Simulation summary

non-crystalline Zn2SiO4, reaction Si-O + HCl → Si-Cl + H-O of one molecule with one Si-O bond, at one 1.65 Å bond picked for a low transition state, with the attacked Si bonded to 4 O, and the leaving O to 1 Si and 3 Zn at angles of 89°, 121° and 123° to the bond, before the molecule comes | r2SCAN+rVV10 (remark: a learned potential made the glass) | Bader atomic charge Q of the attacked silicon centre 3.21 e | Bader charge q(O) of the leaving atom -1.48 e
hydroxylated m-HfO2(-111), OH_t = 2.3 nm⁻² and OH_br = 2.3 nm⁻² (t = terminal, br = bridging), reaction O-Hf(NMe2)3* + O → O-HfO(NMe2)2* + NMe2 (ligand's substitution by a radical; following O-H* + Hf(NMe2)4 → O-Hf(NMe2)3* + HNMe2; the grafted Hf is bonded to two O of the surface), periodic surface cell, 1.31 nm² | RPBE//r2SCAN+rVV10 (remark: not checked against measurements) | net reaction energy including product desorption, from separated reactants to separated products -1.46 eV
non-crystalline MgSiO3, one Kr atom, at one cell's bottleneck, in a ring of 4 Mg, 3 Si and 7 O atoms, centred 1.56 Å from the nearest atom of the undisturbed glass, closest contact Kr to O 2.58 Å | transition-state theory on r2SCAN+rVV10 (remark: not checked against measurements; a learned potential made the glass; bonds of the glass change; a lower path may be missing; uncertain by an order of magnitude or more; a real film may be far more permeable) | cell-specific log10 permeability (mol/(m s Pa), dilute gas, T = 25 °C) -80.5 | cell-specific log10 permeability (mol/(m s Pa), dilute gas, T = 200 °C) -56.1 | cell-specific log10 permeability (mol/(m s Pa), dilute gas, T = 400 °C) -43.7 | cell-specific log10 permeability (mol/(m s Pa), dilute gas, T = 900 °C) -31.2
low quartz (O2Si), Zr_Si–As_Si pair, charge 0, spin 1/2, about C1 symmetry, nucleus: O with 1 Si at 1.63 Å and 1 As at 1.75 Å, 1.75 Å from the atom with the most spin | HSE06 (remark: this charge is never the stable one) | a_iso(¹⁷O) -38.4 MHz | ¹⁷O dipolar hyperfine coupling T (A∥ = a_iso + 2T) -9.71 MHz | ¹⁷O nuclear quadrupole coupling e²Qq/h -7.39 MHz | asymmetry parameter of the electric-field-gradient (EFG) tensor 0.36 | spin density integrated over the atom's Voronoi cell 0.054 electrons | spin-up minus spin-down s occupation in the atom's PAW sphere 0.005 electrons